1. PbTi (Cmcm): DFT-r2SCAN mean density of states in a window of roughly ±0.2 eV centred on EF 0.615 states/eV per atom, mean magnitude of the group velocity on the Fermi surface 2.286 10⁵ m/s
2. Ga2Al2N3Sb (Cmm2): mTASK mean density of states in a window of roughly ±0.2 eV centred on EF 0.235 states/eV per atom
3. MoWV2 (Fm-3m), at 3 GPa: LAK mean density of states in a window of roughly ±0.2 eV centred on EF 0.857 states/eV per atom, mean magnitude of the group velocity on the Fermi surface 5.394 10⁵ m/s
4. ZrHfSi (Ima2): BEEF-vdW mean density of states in a window of roughly ±0.2 eV centred on EF 0.455 states/eV per atom
5. AgZnZr (P4/nmm): DFT-r2SCAN mean density of states in a window of roughly ±0.2 eV centred on EF 0.592 states/eV per atom, ħω_p (directional average) 4.595 eV, basal-plane Drude plasma energy ħω_p 4.647 eV, Drude plasma frequency for light polarized along c 4.488 eV, bulk resistivity × MFP, directional mean 11.98 10⁻¹⁶ Ω m², in-plane ρ0 × λ (⊥ c) 11.47 10⁻¹⁶ Ω m²
6. CuW2Ta3 (P4/mmm): r2SCAN+rVV10 mean density of states in a window of roughly ±0.2 eV centred on EF 0.913 states/eV per atom
7. PdCoGe4 (R-3m): MGGAC mean density of states in a window of roughly ±0.2 eV centred on EF 0.299 states/eV per atom
8. SrMg2Lu (P4/mmm): DFT-HSE06 mean density of states in a window of roughly ±0.2 eV centred on EF 0.715 states/eV per atom
9. GaHf4Si (I422): DFT-PBEsol mean density of states in a window of roughly ±0.2 eV centred on EF 0.656 states/eV per atom, modulus of rigidity (Hill average) 83.58 GPa, Young's modulus E in the Hill approximation 208.3 GPa, elastic stiffness constant C11 220.1 GPa, elastic stiffness constant C12 87.40 GPa, elastic stiffness constant C13 92.90 GPa
10. ZnBaGe (P-6m2): SCAN mean density of states in a window of roughly ±0.2 eV centred on EF 0.451 states/eV per atom, mean magnitude of the group velocity on the Fermi surface 2.278 10⁵ m/s
11. Pt2Co3Fe (P2/m): optB86b-vdW mean density of states in a window of roughly ±0.2 eV centred on EF 1.123 states/eV per atom, spin polarisation in the vicinity of the Fermi level -55.28 %, largest atomic spin magnetic moment 2.698 μB
12. Zn2Si (Fm-3m): vdW-DF2 mean density of states in a window of roughly ±0.2 eV centred on EF 0.273 states/eV per atom, mean magnitude of the group velocity on the Fermi surface 9.862 10⁵ m/s, modulus of rigidity (Hill average) 13.26 GPa, Young's modulus E in the Hill approximation 36.05 GPa, elastic stiffness constant C11 57.12 GPa, elastic stiffness constant C12 35.53 GPa
13. Ag2CdVTe4 (I-42m), -1.5% uniaxial strain along [001]: HISS (remark: doubtful: it relaxed to a cell whose proportions differ from the given one's by over 8%) mean density of states in a window of roughly ±0.2 eV centred on EF 0.260 states/eV per atom, spin polarisation in the vicinity of the Fermi level 79.42 %, largest atomic spin magnetic moment 2.089 μB, strain energy 0.571 meV per atom, σ (uniaxial, tension positive) -0.341 GPa
14. ZnPt2Sc (I4/mmm): DFT-HSE06 mean density of states in a window of roughly ±0.2 eV centred on EF 0.237 states/eV per atom, mean magnitude of the group velocity on the Fermi surface 9.089 10⁵ m/s
15. Mo2ZrHfSi2 (Cm): vdW-DF-cx mean density of states in a window of roughly ±0.2 eV centred on EF 0.585 states/eV per atom
16. CuLaMg2 (F-43m): vdW-DF2 mean density of states in a window of roughly ±0.2 eV centred on EF 0.515 states/eV per atom, mean magnitude of the group velocity on the Fermi surface 3.566 10⁵ m/s
17. PdPtCo2Si2 (P4mm), +2.25% strain along the [110] axis, no transverse cell relaxation: DFT-r2SCAN mean density of states in a window of roughly ±0.2 eV centred on EF 0.698 states/eV per atom, strain energy 6.160 meV per atom, σ (uniaxial, tension positive) 6.794 GPa
18. V4C3O (Cmmm): DFT-HSE06 mean density of states in a window of roughly ±0.2 eV centred on EF 0.273 states/eV per atom
19. A15 IrNb3, (001) plane strained biaxially by -0.5%: r2SCAN+SOC mean density of states in a window of roughly ±0.2 eV centred on EF 0.576 states/eV per atom, strain energy 1.397 meV per atom, average in-plane normal stress (+ tensile, − compressive) -2.586 GPa
20. Zr2BiSb (R3m): DFT-HSE06 mean density of states in a window of roughly ±0.2 eV centred on EF 0.189 states/eV per atom, mean magnitude of the group velocity on the Fermi surface 3.134 10⁵ m/s
21. GaCoBa2 (R3m), under uniaxial strain of +1% in the [11-20] direction: DFT-r2SCAN mean density of states in a window of roughly ±0.2 eV centred on EF 1.190 states/eV per atom, strain energy 0.085 meV per atom, σ (uniaxial, tension positive) 0.109 GPa
22. Si4CGe3 (P-4m2): MS2 mean density of states in a window of roughly ±0.2 eV centred on EF 0.023 states/eV per atom
23. TaPt2 (Cmcm), +0.75% uniaxial strain along [100]: optB88-vdW mean density of states in a window of roughly ±0.2 eV centred on EF 0.419 states/eV per atom, strain energy 0.844 meV per atom, σ (uniaxial, tension positive) 2.214 GPa
24. Ti3MoCu2 (P4/mmm): DFT-r2SCAN mean density of states in a window of roughly ±0.2 eV centred on EF 1.135 states/eV per atom, ħω_p (directional average) 4.288 eV, basal-plane Drude plasma energy ħω_p 4.551 eV, Drude plasma frequency for light polarized along c 3.708 eV, bulk resistivity × MFP, directional mean 9.139 10⁻¹⁶ Ω m², in-plane ρ0 × λ (⊥ c) 7.814 10⁻¹⁶ Ω m²
25. MoHfS3Te (P3m1), at 1 GPa: rVV10 mean density of states in a window of roughly ±0.2 eV centred on EF 0.663 states/eV per atom
26. ZnTiSc2 (P4/mmm): BLYP mean density of states in a window of roughly ±0.2 eV centred on EF 1.129 states/eV per atom, mean magnitude of the group velocity on the Fermi surface 1.959 10⁵ m/s
27. SbRh3 (Pm-3m): WC mean density of states in a window of roughly ±0.2 eV centred on EF 0.607 states/eV per atom, mean magnitude of the group velocity on the Fermi surface 3.139 10⁵ m/s
28. InAgTe2 (R3m): DFT (LDA) mean density of states in a window of roughly ±0.2 eV centred on EF 0.199 states/eV per atom, mean magnitude of the group velocity on the Fermi surface 3.470 10⁵ m/s
29. Cu2Mg2La (I4/mmm): LDA+SOC mean density of states in a window of roughly ±0.2 eV centred on EF 0.667 states/eV per atom
30. Zn2As (P4/nmm): DFT-HSE06 mean density of states in a window of roughly ±0.2 eV centred on EF 0.275 states/eV per atom
31. CoCa2O3 (P-3m1): DFT (LDA) mean density of states in a window of roughly ±0.2 eV centred on EF 0.797 states/eV per atom, spin polarisation in the vicinity of the Fermi level -100 %, largest atomic spin magnetic moment 2.495 μB
32. AlTi2 (P63/mmc), at the lattice parameters of Ti2Sn: DFT-PBEsol mean density of states in a window of roughly ±0.2 eV centred on EF 1.320 states/eV per atom